Calculated properties

- LiMnO2 [P-1]: DFT-PBE maximum first-shell bond length around lithium 2.328 Å
- Li2AgCl3 [Immm], +1.6% biaxial strain in the (100) plane: DFT-PBEsol maximum first-shell bond length around lithium 2.665 Å, perpendicular strain ε⊥ along the (100) normal -1.518 %
- NaLiVO2 [Cm], -0.75% uniaxial strain along [010]: DFT-PBE maximum first-shell bond length around lithium 1.987 Å, ⟨ε⊥⟩ 0.106 %
- Li4H4SeSO10 [P1], -1% uniaxial strain along [100]: DFT-PBEsol maximum first-shell bond length around lithium 1.990 Å, ⟨ε⊥⟩ 0.217 %
- alpha-LiBO2, -2.25% uniaxial strain along [001]: DFT-PBEsol maximum first-shell bond length around lithium 1.980 Å, ⟨ε⊥⟩ 0.069 %
- Li2Pt7Pd7 [Cm], -0.8% biaxial strain in the (010) plane: DFT-PBE maximum first-shell bond length around lithium 2.782 Å, perpendicular strain ε⊥ along the (010) normal 0.737 %
- Li3Ag3Sn2 [Pmm2]: DFT-PBEsol maximum first-shell bond length around lithium 2.996 Å
- Li6CoMnN4 [I222]: DFT-PBEsol (remark: doubtful) maximum first-shell bond length around lithium 2.446 Å
- RbLiTa2O6 [Amm2], -1% biaxial strain in the (001) plane: DFT-PBE maximum first-shell bond length around lithium 1.937 Å, perpendicular strain ε⊥ along the (001) normal 0.832 %
- LiCuO2 [C2/m], at 2.5 GPa: DFT-PBEsol maximum first-shell bond length around lithium 2.099 Å, volume change -3.101 %
- Li2FeO3 [Cmc2_1]: DFT-PBEsol maximum first-shell bond length around lithium 2.013 Å
- NaLiCu2O4 [P-1], +1.5% biaxial strain in the (010) plane: DFT-PBE maximum first-shell bond length around lithium 2.450 Å, perpendicular strain ε⊥ along the (010) normal -1.089 %
- KLi4NbO5 [P-1], +3% biaxial strain in the (001) plane: DFT-PBEsol maximum first-shell bond length around lithium 2.186 Å, perpendicular strain ε⊥ along the (001) normal -1.577 %
- LiNbO3 [Pna2_1], -1.2% biaxial strain in the (001) plane: DFT-PBEsol maximum first-shell bond length around lithium 2.369 Å, perpendicular strain ε⊥ along the (001) normal 0.685 %
- LiSr2Ge3 [Pnnm], -3% uniaxial strain along [010]: DFT-PBEsol maximum first-shell bond length around lithium 2.882 Å, ⟨ε⊥⟩ 0.567 %
- NaLiCrO4 [Cmcm]: DFT-PBEsol maximum first-shell bond length around lithium 2.058 Å